Computed values

The mean spectrum of 8 random O atoms in In-Ga-O in the amorphous phase (In:Ga at. ratio 1:5) (undefected host, quenched structure no. 7, broadening width 1 eV, energies corrected to reproduce the experimental peak in ZnO) was studied in LAK with a full core hole on r2SCAN geometries (remark: such values missed their lab check; a learned potential made the glass), where its photon energy at which the O K-edge absorption cross section first reaches 0.25 Mb equals 532.46 eV, its centre of gravity of the oxygen K-edge X-ray absorption spectrum over 528–548 eV equals 538.93 eV and its energy position E$_{max}$ of the only O K-edge XAS maximum equals 534.7 eV.

An O atom (neighbours In at 2.03 Å (which has 5 O), In at 2.04 Å (5 O), In at 2.36 Å (6 O); 3.99 Å from the defect) at an O vacancy (charge 0; the missing O was bonded to 1 In, 1 Ga and 2 Zn; nearest metals In at 1.6 Å, Zn at 1.8 Å, Ga at 2.3 Å, Zn at 2.8 Å and Ga at 3.4 Å) in a-InGaZnO$_4$ (cooling rate 270 K/ps) (broadening width 1 eV, energies corrected to reproduce the experimental peak in ZnO) was studied in r2SCAN with a full core hole (remark: such values missed their lab check; a learned potential made the glass), where its photon energy at which the O K-edge absorption cross section first reaches 0.25 Mb equals 530.89 eV, its centre of gravity of the oxygen K-edge X-ray absorption spectrum over 528–548 eV equals 538.39 eV, its 1st peak energy in O K-XANES (of 3 peaks) equals 532.5 eV, its photon energy of O K-edge absorption peak 2 of 3 equals 537.6 eV and its O K-edge absorption peak energy (3rd of 3 peaks) equals 544.0 eV.

An O atom (neighbours Ga at 1.79 Å (which has 4 O), Ga at 1.86 Å (5 O), Ga at 1.95 Å (5 O)) in Ga$_2$O$_3$ in the amorphous phase (undefected host, quenched structure no. 8, broadening width 1 eV, energies corrected to reproduce the experimental peak in ZnO) was studied in r2SCAN with half a core hole (remark: such values missed their lab check; a learned potential made the glass), where its photon energy at which the O K-edge absorption cross section first reaches 0.25 Mb equals 533.09 eV, its centre of gravity of the oxygen K-edge X-ray absorption spectrum over 528–548 eV equals 539.51 eV and its energy position E$_{max}$ of the only O K-edge XAS maximum equals 536.9 eV.